Within RPBE//r²SCAN+rVV10, the removal of one surface atom as SiF2(g) on clean p(2×2)-reconstructed Si(100) surface with asymmetric (buckled) dimers after uptake of 1.7 F atoms/nm² (cell area 1.18 nm²) (remark: not checked against measurements; an upper bound) is found to have a minimum removal energy over the sites sampled, any ligands coming from the surface of 3.82 eV.
Within PBEsol on rescaled r²SCAN geometries, an extra F atom in amorphous TiN (in one cell, at the highest saddle of the easiest endless path, with nearby atoms Ti 2.03, Ti 2.03, Ti 2.09, N 2.23 Å away, without zero-point energy) (remark: not checked against measurements; for H in metallic glasses such barriers are mostly above the measured ones; a learned potential made the glass) is found to have an E_a for permeation from F₂(g) per atom of -1.53 eV and a diffusion activation energy of 2.24 eV.
Within r²SCAN+rVV10, the etch step (*NH)2(*O)SiF + HF(g) + H2O(g) → (*NH)(*O)SiF2 + *NH2 + H2O(g) (HF breaking the Si-N back bond, with H2O as the proton's relay) on amorphous Si₂N₂O with 1.7 × 10¹⁴ NH₂/cm², 3.4 × 10¹⁴ OH/cm² and 3.4 × 10¹⁴ NH/cm² (1.18 nm² cell, at the silicon atom that initially has bonds of 1.59 Å to fluorine, 1.64 Å to oxygen and 1.69 and 1.71 Å to nitrogen and loses the 1.71 Å bond) (remark: its edge-sharing tetrahedra may be unusually reactive; one patch of a glass that a learned potential made; one site of one small amorphous model; the surface is metastable, as it has a lower form) is found to have a highest occupied orbital energy ε_HOMO of the slab relative to E_vac (post-step, any volatile product removed) of -5.51 eV, a lowest unoccupied eigenvalue of the reacted slab, referenced to the vacuum level, with no gas-phase products present of -1.11 eV and a Δμ per cell along the outward normal (final minus initial surface, any gaseous product removed) of 0.02 e Å.
Within PBE0-D3(BJ)/SMD//B3LYP-D4 with no outer waters, aqueous complex formation ([Mg(H₂O)₆]^2+ + H₂PO₄^- = [Mg(H₂PO₄)(H₂O)₅]^+ + H₂O) (ligand, in any protonation state: phosphate) (remark: the same calculation in ωB97M-V/SMD missed its lab check; the method's mean absolute error on like measurements is 8.8 log units) is found to have a log stability constant (log₁₀ K) at 25 °C of 4.4.
A Si atom (bonded to 1 H at 1.47 Å and 3 O at 1.61 to 1.64 Å; 3.6 Å into the amorphous SiO2 from the interface) in a stack of SiO₂ on the (001) surface of Si₀.₇₅Ge₀.₂₅ constrained in plane to the silicon lattice was studied in PBEsol ΔSCF on HSE06 geometries (remark: atoms' shifts narrowly missed their lab check; one small model of the interface; the alloy is an ordered stand-in; the frozen core made Si's shifts 12% too large in test molecules; includes this model's interface dipole), where its Si 2p BE shift (reference: mean peak position inside the Si₀.₇₅Ge₀.₂₅) equals 3.39 eV, its initial-state Si 2p CLS (vs. Si₀.₇₅Ge₀.₂₅ interior average) equals 1.08 eV and its core-hole screening contribution to the Si 2p shift with respect to the average line in the interior of the Si₀.₇₅Ge₀.₂₅ equals 2.31 eV.
Within optB88-vdW//rev-vdW-DF2, H-H bond scission in adsorbed H₂ to give 2 H* on Ru(0001) precovered by 11.8 O nm⁻² (A = 1.02 nm²) (remark: not checked against measurements; a stray imaginary mode, so a lower structure may lie near) is found to have a surface reaction energy ΔE, each adsorbate in its own cell of -0.04 eV.
Within TASK, near-interface N_O after H addition in a stack of amorphous Al₂O₃ on (001)-oriented bixbyite In₂O₃ (depth into In₂O₃ (bixbyite) from interface 1: 2.5 Å) (remark: one site in one model; one charge is only metastable; the passivant doesn't stay bonded at the defect; its depth differs with its charge; the same calculation in HSE06 missed its lab check) is found to have an E(+2/+1) − E_V in bixbyite In₂O₃ of -0.44 eV.
The reaction Si-N + H2 → Si-H + H-N of one molecule with one Si-N bond in silicon-rich amorphous SiN:H containing 13 at.% hydrogen (modeled as Si₅₂N₅₆H₁₆) (attack on Si bonded to 4 N, cleaving one typical 1.71 Å bond to N that links 3 Si, at 105° and 117° to that bond) was studied in PBE0-D3(BJ) on r²SCAN+rVV10 geometries (remark: the glass is a bond-switching model; the attacked bond doesn't fully break), where its calculated zone-center band gap of the transition-state supercell equals 3.95 eV and its calculated supercell band gap at Γ in the product state equals 3.94 eV.
Within LC-ωPBE-D3(BJ)/SMD//B3LYP-D4, H₃O⁺-mediated hydrolysis of the Si–C bond of the SiC or SiCO model cluster Si(OH)₃-CH₂SiH₃ in water (direct mechanism with no adduct intermediate, 4 additional explicit waters, etchant concentration 1 mol/L) (remark: this method missed its lab check; the change with temperature is unreliable; probably too high, as the hydronium must stay beside the bond) is found to have a decadic logarithm of the Eyring–Polanyi rate per bond in s⁻¹ at 80 °C with etchant at 1 mol dm⁻³ of -12.8 and a decadic logarithm of the Eyring–Polanyi rate per bond in s⁻¹ at 160 °C with etchant at 1 mol dm⁻³ of -9.9.
AlFI* → AlF* + I* on Al/Co-terminated CoAl(110) was studied in RPBE//rev-vdW-DF2 (remark: a bond is so stretched that an adsorbate may be little more than its pieces), where its intrinsic activation energy of the surface step, from the adsorbed reactant equals 0.19 eV.
Within DFT (r2SCAN), Ga on Al's site next to a vacancy of O in alpha-Al2O3 (R-3c) (charge +2) (remark: such values missed their lab check) is found to have an initial-state O 1s BE shift vs. pristine bulk (2-atom average, 2.0 Å from defect center, 3rd highest value of 3 site types there) of 1.23 eV, an initial-state ΔE_B(O 1s) w.r.t. perfect crystal (one atom at r = 2.0 Å from defect center, 2nd highest value of 3 site types at this r) of 1.29 eV, an oxygen 1s initial-state core-level shift (CLS) in binding energy with respect to the pristine crystal, for the one atom with the highest value among 3 inequivalent types 2.0 Å from the center of the defect of 1.47 eV, an initial-state O 1s core-level binding energy shift relative to the pristine crystal for an atom 2.8 Å from the defect center of 1.12 eV, an initial-state O 1s core-level binding energy shift relative to the pristine crystal for an atom 2.9 Å from the defect center of 1.16 eV and an initial-state O 1s ΔBE referenced to the defect-free host (1 atom, distance to defect center 3.2 Å, algebraic minimum over 2 nonequivalent sites at that distance) of 0.92 eV.
An O atom (bonded to 4 Zn; 2.91 Å from the defect) at interstitial H (charge +1; as a hydroxyl; nearest metals Zn at 2.5 Å, Zn at 2.5 Å, Zn at 2.5 Å, Zn at 2.6 Å and Zn at 2.7 Å) in amorphous In-Zn oxide (In:Zn = 1:3) was studied in DFT (r2SCAN) (remark: such values missed their lab check; a learned potential made the glass), where its oxygen-17 quadrupolar coupling C_Q equals -3.21 MHz and its quadrupole asymmetry parameter η equals 0.60.
the gas-phase reaction Al(CH3)3 + cyclo[OSiH2OSiH2OSiH2OSiH2] → Al(OSiH2OSiH2OSiH2OSiH2CH3)(CH3)2 (second reactant: a molecular model of a siloxane ring of four Si; surface modeled: silica) was studied in ωB97X-D3(BJ) (remark: the new group bends back onto the metal, which a surface may not allow), where its Al···C distance for the cleaved bond in the product equals 4.17 Å, its MBO(Al···C) for the cleaved bond in the product equals 0.00, its length of the new aluminum–oxygen bond in the reaction product equals 1.75 Å, its MBO(Al–O) for the new bond in the product equals 0.90, its length of the new silicon–carbon bond in the reaction product equals 1.85 Å and its MBO(Si–C) for the new bond in the product equals 1.16.
Slip by 1/3[1̄21̄0] on the (101̄0) plane in Re (rhenium) (P6₃/mmc) was studied in DFT (r2SCAN), where its magnitude of the slip vector equals 2.759 Å.
The (N_C + V_Si) complex in 4H-silicon carbide (4H polytype, charge -2, spin 1/2, on the hexagonal site of C and the quasi-cubic site of Si, about C1 symmetry, nucleus: C with 3 Si at 1.78 Å, 3.38 Å from the atom with the most spin) was studied in r²SCAN on HSE06 geometries (remark: in a test radical the isotropic part was over 25% off the all-electron value), where its A_iso(¹³C) equals 21.5 MHz and its anisotropic ¹³C HFC A_aniso (A∥ = A_iso + 2A_aniso) equals 7.31 MHz.
CdTe (F-43m) (in shear on (111) along [11-2], other stresses relaxed) was studied in DFT (r2SCAN) (remark: on a k-mesh that may miss the band edges), where its calculated band gap at 38.5% shear strain equals 0.70 eV, its calculated band gap at 42% shear strain equals 0.53 eV, its calculated band gap at 45.5% shear strain equals 0.34 eV, its calculated band gap at 49% shear strain equals 0.17 eV, its calculated band gap at 51.3% shear strain equals 0.00 eV and its calculated band gap at 52.5% shear strain equals 0.00 eV.
An O atom (of a hydroxyl; neighbours Zn at 2.03 Å (which has 4 O), Ga at 2.08 Å (5 O), In at 2.51 Å (5 O); H at 0.978 Å; 0.98 Å from the defect) at interstitial H (charge -1; as a hydroxyl; nearest metals Zn at 2.4 Å, Ga at 2.5 Å, Zn at 2.6 Å, In at 2.8 Å and In at 3.0 Å) in amorphous In-Ga-Zn oxide (In:Ga:Zn = 5:1:6) was studied in LAK on r²SCAN geometries (remark: such values missed their lab check; a learned potential made the glass; it may ionize in a larger cell; metals trap two of the electrons, and in HSE06 such forms are almost never as stable as charge +1), where its oxygen-17 quadrupolar coupling C_Q equals -6.54 MHz and its quadrupole asymmetry parameter η equals 0.36.
OH adsorbed on Mo(110) already carrying 10.7 F adatoms per square nanometre (A = 1.12 nm²) was studied in rev-vdW-DF2 (remark: this method missed its lab check on clean surfaces; the layer has a lower arrangement that the search missed), where its energy of formation from H₂O(g) and H₂(g) equals -1.34 eV and its ΔE_ads relative to the clean surface (positive = weaker adsorption) equals 0.08 eV.
Within DFT (PBEsol), polar orthorhombic (Pca21) ZrO2 with Se on 6.25% of the anion sites (variable-cell relaxation to zero stress, Zr₃₂O₆₀Se₄ supercell) (remark: not checked against measurements) is found to have a Hill-averaged bulk modulus of 182 GPa and a Hill-averaged shear modulus of 79 GPa.
gaseous RuClBr⁺ (quartet, cation of: bromochlororuthenium) was studied in PBE0-D3(BJ)//ωB97X-D3(BJ), where its sextet–quartet electronic energy gap, E(sextet) − E(quartet) equals 0.01 eV.
Wᵢ in hexagonal gallium nitride (μ_tot(q = +3) = 1 μB, μ_tot(q = +2) = 2 μB, q = +2 in a metastable atomic configuration) was studied in HISS (remark: such values missed their lab check), where its relaxation energy in charge state +3, from the equilibrium geometry of charge state +2 equals 0.85 eV, its S (q = +3, from the q = +2 geometry) equals 41, its effective phonon energy ħΩ in charge state +3, along the +3/+2 configuration coordinate equals 18 meV, its relaxation energy in charge state +2, from the equilibrium geometry of charge state +3 equals 0.71 eV, its S (q = +2, from the q = +3 geometry) equals 36 and its effective phonon energy ħΩ in charge state +2, along the +3/+2 configuration coordinate equals 16 meV.
An In atom (bonded to 5 O and 1 H; to 6 O without the defect; 2.01 Å from the defect) at an O vacancy holding one H (charge +1; as H on metal; the missing O was bonded to 1 In and 2 Ga; nearest metals Ga at 1.7 Å, In at 2.2 Å, Ga at 2.8 Å, In at 3.4 Å and Ga at 3.6 Å) in amorphous In-Ga oxide (In:Ga = 1:1) was studied in LAK on r²SCAN geometries (remark: such values missed their lab check, which had only other elements; a learned potential made the glass; includes a lasting rearrangement of the glass), where its ¹¹⁵In quadrupolar coupling constant C_Q equals -195 MHz.
Within DFT (r2SCAN), an O atom (bonded to 3 In and 1 Ga; 3.67 Å from the defect) at an O vacancy holding two H (charge 0; as two H on metals; the missing O was bonded to 2 In and 2 Zn; nearest metals Zn at 2.0 Å, In at 2.1 Å, In at 2.2 Å, Zn at 2.5 Å and Zn at 3.4 Å) in non-crystalline In–Ga–Zn oxide with [In]:[Ga]:[Zn] = 2:1:1 (remark: such values missed their lab check; a learned potential made the glass) is found to have an oxygen-17 quadrupolar coupling C_Q of 3.26 MHz and a quadrupole asymmetry parameter η of 0.15.
Within rev-vdW-DF2, the reaction Ti(N(CH3)2)4* → Ti(N(CH3)2)3* + N(CH3)2* on Si-terminated TiSi(210) (axes b < c < a) (remark: this method missed its lab check; the barrier may be too low, as DFT didn't follow the whole path; the top lies below the separated reactants or products) is found to have an intrinsic activation energy of the surface step, from the adsorbed reactant of -0.01 eV and a transition-state level on the energy profile, with the gas-phase reactant as zero of -1.88 eV.
A surface Cu atom (bonded to 9 Cu, and to S of the adsorbate; level with the adsorbate-free surface's top heavy atom) beside intact adsorbed SO2 on bare Cu(111) surface (at a coverage of 1.14/nm²) was studied in RPBE ΔSCF on r²SCAN+rVV10 geometries, where its BE(Cu 2p3/2) relative to the Fermi edge with single-line experimental calibration equals 932.99 eV and its ΔBE(Cu 2p3/2) vs. the substrate peak equals 0.18 eV.
a free-standing α-PbO₂-type (Pbcn) SnO₂(110) slab with 6 cation layers (indices in the a, b, c = 4.7, 5.7, 5.2 Å setting, adsorbate-free) was studied in r²SCAN+rVV10 (remark: this method missed its lab check), where its interlayer relaxation between cation layers 1 and 2 relative to the bulk (numbered from the surface, averaged over both faces) equals -0.5 %, its interlayer relaxation between cation layers 2 and 3 relative to the bulk (numbered from the surface, averaged over both faces) equals -0.3 % and its interlayer relaxation between cation layers 3 and 4 relative to the bulk (numbered from the surface, averaged over both faces) equals -0.1 %.
the gas-phase ligand exchange MoH2Cp2 + BCl3 → MoHCp2Cl + BHCl2 was studied in ωB97X-D3(BJ), where its S(products) − S(reactants) at 298 K and 1 bar equals 12.5 J/(mol K) and its ZPE correction to ΔH_rxn equals 4.4 kJ mol⁻¹.
Within rev-vdW-DF2, the step IrCl* + H* → Ir* + HCl* on the Al/Ir-terminated IrAl(110) surface (remark: this method missed its lab check) is found to have an activation energy relative to the separately adsorbed reactants of 2.03 eV.
Within r²SCAN with semicore states, an O atom (bonded to 1 In, 1 Ga and 2 Zn at 1.87 to 2.54 Å) in non-crystalline In–Ga–Zn oxide with [In]:[Ga]:[Zn] = 1:3:2 (quenched structure 4, no defects) (remark: such values missed their lab check; a learned potential made the glass) is found to have an oxygen-17 quadrupolar coupling C_Q of -4.01 MHz.
RuO4 adsorbed on a full inhibitor layer of benzotriazole (bound by benzotriazole + NH2* → C6H4N3* + NH3; 3.4 per nm²), less one molecule per cell, on a-Si₃N₄ slab terminated by NH₂ (4.3 nm⁻²) and NH (4.3 nm⁻²) (supercell area of 1.16 nm²) was studied in transition-state theory on optB88-vdW//r²SCAN+rVV10 (remark: not checked against measurements; one patch of a glass that a learned potential made; the slab has a lower form; with estimated vibrations), where its E_a(molecular desorption, 250 °C) in the Arrhenius rate law equals 0.70 eV, its log10 of the first-order rate constant for molecular desorption in s⁻¹ at 150 °C equals 7.1, its log10 of the first-order rate constant for molecular desorption in s⁻¹ at 250 °C equals 8.7 and its log10 of the first-order rate constant for molecular desorption in s⁻¹ at 350 °C equals 9.7.
Within ωB97M-V//ωB97X-D3(BJ), the gas-phase S-loss channel [MoSF₃]⁺ → [MoF₃]⁺ + S (remark: not checked against measurements) is found to have a dissociation energy D_0 of 4.50 eV.
Within DFT (r2SCAN), Bᵢ in zinc-blende gallium arsenide (F4̄3m) is found to have a Q_Bader(B), q = +1 of 0.01 e, a Q_Bader(B), q = 0 of -0.33 e and a Q_Bader(B), q = -1 of -0.29 e.